First-principles data

Compound & Space group & Case & Functional & Remark & Result & observed \\
\hline
hexagonal La2O3 & P-3m1 & Sr on La's site, net spin 1 μB at charge 0 and 0 μB at charge -1 & HSE06 & the same atoms are lower as another defect; the host itself traps this carrier about as well & (0/1−) CTL above the VBM 0.48 eV; (0/1−) CTL below the CBM 4.76 eV & - \\
zircon (ZrSiO₄) & - & F-vacancy pair (F_O–V_Zr), charge-state-specific ground-state geometry & DD-r2SCAN & not checked against measurements & (1−/3−) CTL above the VBM 2.47 eV; shift per unit pressure of the (-1/-3) defect level measured from the valence band edge, E_T − E_V 16 meV/GPa; ∂(E_CBM − ε(-1/-3))/∂P 11 meV/GPa & - \\
CdI2-type HfS₂ & - & Bi dopant on a Hf site (Bi_Hf) & HSE06 & spin-orbit coupling matters here, and is left out; may be too shallow; a less sure level; this method missed its lab check & (0/1−) CTL above the VBM 0.30 eV; (0/1−) CTL below the CBM 1.56 eV & - \\
Hf1 O4 Zr1 & Pc, No. 7 & Al-W pair (Al_Hf–W_Hf), ordered alloy, lowest-energy configuration for each charge state & DD-r2SCAN & not checked against measurements & (0/1−) CTL above the VBM 4.14 eV; shift per unit pressure of the (0/-1) defect level measured from the valence band edge, E_T − E_V 13 meV/GPa; ∂(E_CBM − ε(0/-1))/∂P 0 meV/GPa & - \\
cubic Y₂O₃ & - & Ge-Si pair (Ge_Y–Si_Y), charge-state-specific ground-state geometry & DD-r2SCAN & its two charges lie on unlike sites or axes; not checked against measurements & (0/2−) CTL above the VBM 5.79 eV; shift per unit pressure of the (0/-2) defect level measured from the valence band edge, E_T − E_V 41 meV/GPa; ∂(E_CBM − ε(0/-2))/∂P -12 meV/GPa & - \\
single interstitial Mg atom in a-CaMgSi₂O₆ & - & energetically preferred site of each cell, arithmetic mean over cells & PBEsol on r2SCAN geometries & not checked against measurements; a learned potential made the glass & (2+/0) CTL above the VBM 3.10 eV & - \\
monoclinic HfO₂ & - & interstitial Ni (Niᵢ), charge-state-specific ground-state geometry & r2SCAN & not checked against measurements & (2+/1+) CTL above the VBM 2.08 eV; shift per unit pressure of the (+2/+1) defect level measured from the valence band edge, E_T − E_V 3 meV/GPa; ∂(E_CBM − ε(+2/+1))/∂P 3 meV/GPa & - \\
alpha-quartz SiO₂ & P3₂21, No. 154 & Ge-Li pair (Ge_Si–Liᵢ), charge-state-specific ground-state geometry & DD-r2SCAN & not checked against measurements & (1+/1−) CTL above the VBM 7.24 eV; shift per unit pressure of the (+1/-1) defect level measured from the valence band edge, E_T − E_V 98 meV/GPa; ∂(E_CBM − ε(+1/-1))/∂P 31 meV/GPa & - \\
Mg1 O2 Zn1 & Pmc2₁, No. 26 & Au dopant on a Zn site (Au_Zn), ordered phase of the alloy & G₀W₀@r2SCAN + r2SCAN relaxation energies & spin-orbit coupling matters here, and is left out; less sure for a partly filled d or f shell; the host's gap may be too narrow; not converged with the cell's size; not checked against measurements & (0/1−) CTL above the VBM 2.46 eV & - \\
zinc blende InP & F4̄3m, No. 216 & Bi dopant on an In site (Bi_In), charge-state-specific ground-state geometry & DD-r2SCAN & - & (2+/1+) CTL above the VBM 0.24 eV; shift per unit pressure of the (+2/+1) defect level measured from the valence band edge, E_T − E_V 7 meV/GPa; ∂(E_CBM − ε(+2/+1))/∂P 81 meV/GPa & - \\
self-trapped holes (a peroxide at charge +2) in amorphous InGaZnO4 (cooled at 270 K/ps) & - & mean over sites at the top of the valence band & HSE06 (relaxed in HSE06) & a learned potential made the glass; not checked against measurements, and a related check on crystals missed & (2+/0) CTL above the VBM 0.84 eV; (2+/1+) CTL above the VBM 1.03 eV; (1+/0) CTL above the VBM 0.71 eV & - \\
c-BN & - & S-Si pair (S_N–Si_B), charge-state-specific ground-state geometry & HSE06 & the pair may not be bound; not checked against measurements & (2+/1+) CTL above the VBM 4.27 eV; shift per unit pressure of the (+2/+1) defect level measured from the valence band edge, E_T − E_V 1 meV/GPa; ∂(E_CBM − ε(+2/+1))/∂P 2 meV/GPa & - \\
diamond-cubic Ge & - & Ga-S pair (Ga_Ge–S_Ge), total magnetic moment 0 μB for q = +1 and 1 μB for q = 0 & DD-r2SCAN & depends on the cell's size & (1+/0) CTL above the VBM 0.48 eV; (1+/0) CTL below the CBM 0.22 eV & - \\
alpha-Al2O3 & R-3c & Os on Al's site, in its lowest form at each charge & r2SCAN & not checked against measurements & (1+/0) CTL above the VBM 2.84 eV; shift per unit pressure of the (+1/0) defect level measured from the valence band edge, E_T − E_V 1 meV/GPa; ∂(E_CBM − ε(+1/0))/∂P 48 meV/GPa & - \\
diamond cubic Si & - & O at a substitutional site (O_Si), total magnetic moment 1 μB for q = +1 and 0 μB for q = 0 & HISS & it has rearranged away from the named sites; this method missed its lab check & (1+/0) CTL above the VBM 0.36 eV; (1+/0) CTL below the CBM 1.06 eV & Si (Fd-3m): defect level below the conduction band = 0.16 eV (for O, donor, deep level) \\
4H-SiC & P63mc & As on Si's site next to B on C's site, in its lowest form at each charge & HSE06 & its two charges lie on unlike sites or axes; not checked against measurements & (1+/0) CTL above the VBM 0.16 eV; shift per unit pressure of the (+1/0) defect level measured from the valence band edge, E_T − E_V 1 meV/GPa; ∂(E_CBM − ε(+1/0))/∂P 1 meV/GPa & - \\
monoclinic ZrO₂ & - & Pt dopant on a Zr site (Pt_Zr), net magnetization 1 μB (q = -1), 0 μB (q = -2), metastable geometry for q = -1 & HSE06 & one charge is never the lowest (negative U) & (1−/2−) CTL above the VBM 2.26 eV; (1−/2−) CTL below the CBM 3.03 eV & - \\
N2 O1 Si2 & Cmc2₁, No. 36 & B-B pair (B_Si–B_Si), charge-state-specific ground-state geometry & r2SCAN & the pair may not be bound; not checked against measurements & (1−/2−) CTL above the VBM 1.93 eV; shift per unit pressure of the (-1/-2) defect level measured from the valence band edge, E_T − E_V 25 meV/GPa; ∂(E_CBM − ε(-1/-2))/∂P 42 meV/GPa & - \\
zinc blende CdTe & - & Pb dopant on a Cd site (Pb_Cd), total magnetic moment 0 μB for q = +2 and 1 μB for q = +1 & HSE06 & - & (2+/1+) CTL above the VBM 0.07 eV; (2+/1+) CTL below the CBM 1.45 eV & - \\
Mg1 Se8 Zn7 & F4̄3m, No. 216 & Rh dopant on a Mg site (Rh_Mg), ordered phase of the alloy & r2SCAN with HSE06 band edges & less sure for a partly filled d or f shell; a charge may not be stable; the host's gap may be too narrow & (2+/1+) CTL above the VBM 0.18 eV; (2+/1+) CTL below the CBM 2.32 eV & - \\
wurtzite ZnO & - & Ru dopant on a Zn site (Ru_Zn) & HSE06 & less sure for a partly filled d or f shell; a charge may not be stable; the host's gap may be too narrow & (3+/2+) CTL above the VBM 0.15 eV; (3+/2+) CTL below the CBM 2.39 eV & - \\
Al7BN8 & Cm & Ir on Al's site, an ordered alloy, on the 4b site with 4 N neighbours at a mean 1.90 Å & HSE06 & spin-orbit coupling matters here, and is left out; less sure for a partly filled d or f shell; the host's gap may be too narrow & (2+/1+) CTL above the VBM 1.62 eV; (2+/1+) CTL below the CBM 3.42 eV; (1+/0) CTL above the VBM 2.12 eV; (1+/0) CTL below the CBM 2.93 eV; (0/1−) CTL above the VBM 2.75 eV; (0/1−) CTL below the CBM 2.30 eV & - \\
cubic SrTiO₃ & Pm3̄m, No. 221 & interstitial Au (Auᵢ) & HSE06 & a lower state may be missing; spin-orbit coupling matters here, and is left out; less sure for a partly filled d or f shell; the host's gap is unsure; this method missed its lab check & (3+/1+) CTL above the VBM 2.12 eV; (3+/1+) CTL below the CBM 1.21 eV & - \\
single interstitial Ca atom in a-Zn₂SiO₄ & - & energetically preferred site of each cell, arithmetic mean over cells & HSE06 on r2SCAN geometries & not checked against measurements; a learned potential made the glass; charge or spin leaves the guest in some cells; a charge between them is left out, as it didn't stay on the guest & (2+/0) CTL above the VBM 3.63 eV & - \\
ferroelectric LiTaO3 & R3c & Ni on Li's site & HSE06 & less sure for a partly filled d or f shell; a charge may not be stable; the host's gap is unsure; this method missed its lab check & (3+/2+) CTL above the VBM 1.17 eV; (3+/2+) CTL below the CBM 4.26 eV; (2+/1+) CTL above the VBM 1.23 eV; (2+/1+) CTL below the CBM 4.20 eV & - \\
beta-Si₃N₄ & P6₃/m, No. 176 & B-O pair (B_Si–O_N), N site type: 3 × Si at mean 1.74 Å, spin polarization 1 μB at q = -1 and 0 μB at q = -2, metastable minimum used for q = -1 & DD-r2SCAN & one charge is never the lowest (negative U); the pair isn't bound at some charges & (1−/2−) CTL above the VBM 4.80 eV; (1−/2−) CTL below the CBM 2.15 eV & - \\
cubic Sc2O3 & Ia-3 & interstitial W & r2SCAN with HSE06 band edges & a lower state may be missing; spin-orbit coupling matters here, and is left out; less sure for a partly filled d or f shell; the host's gap may be too narrow & (1+/0) CTL above the VBM 4.18 eV; (1+/0) CTL below the CBM 1.51 eV & - \\
Al3 In1 P4 & P4̄3m, No. 215 & H dopant on a P site (H_P), ordered phase of the alloy & DD-RSH-CAM & a charge may not be stable & (0/1−) CTL above the VBM 2.19 eV; (0/1−) CTL below the CBM 0.36 eV; (1−/2−) CTL above the VBM 2.37 eV; (1−/2−) CTL below the CBM 0.17 eV & - \\
an extra Sb atom in amorphous sp²-bonded BN & - & mean over cells' lowest sites & r2SCAN+rVV10 on r2SCAN geometries & not checked against measurements; the glass is a bond-switching model; the guest binds to a flaw of the glass in some cells & (2+/1+) CTL above the VBM 0.39 eV; (1+/0) CTL above the VBM 0.45 eV & - \\
B-Nb2O5 & C2/c & Na on Nb's site & r2SCAN with HSE06 band edges & the host's gap is unsure; the carriers probably lie mostly on the host's atoms & (0/4−) CTL above the VBM 1.77 eV; (0/4−) CTL below the CBM 2.29 eV & - \\
ferroelectric LiNbO₃ & R3c, No. 161 & interstitial Ag (Agᵢ) & HSE06 & a lower state may be missing; a less sure level; less sure for a partly filled d or f shell; an unsure finite-size correction; a charge may not be stable; the host's gap is unsure; this method missed its lab check & (5+/4+) CTL above the VBM 0.95 eV; (5+/4+) CTL below the CBM 4.18 eV & - \\
freestanding monolayer 2H-WS₂ with CF at the S site & - & - & HSE06 & depends on the cell's size; such values missed their lab check & (1+/0) CTL above the VBM -0.22 eV; (1+/0) CTL below the CBM 2.59 eV; ε(+1/0) vs. vacuum -6.34 eV & - \\